CH3O adsorbed on Mo(321) precovered with 1.2 PhEt per nm² (1.67 nm² cell, PhEt: ethylbenzene) was studied in rev-vdW-DF2 (remark: this method missed its lab check on clean surfaces; the clean surface's cell may differ in width), where its change in adsorption energy from the clean surface (positive if weaker) equals 0.02 eV.